When LaSO in Cmce, orthorhombic (+2.4% [100]/[001] shear strain) is calculated with PET-MAD-S 1.6 (machine-learned potential), the energy relative to the unstrained cell is 0.974 meV/atom and the shear stress is 0.652 GPa.

Experiment gives unstrained Al4CO4 (orthorhombic) a refractive index of 1.985 (at 589 nm, least principal value). When Al4CO4 in Cmc21 (+1% uniaxial strain along [100]) is calculated with HSE06+BSE, the reflectance at 589 nm is 9.940 % and the refractive index at 589 nm is 1.921.

When CuHg2InS4 in Cm, monoclinic (-3.6% isotropic strain within the (100) plane) is calculated with N12, the volume is 22.1 Å³ per atom.

When Zr4HfWN6 in C2/m, monoclinic is calculated with r²SCAN, the mean distance from the W site to its 4 nearest neighbours is 2.087 Å.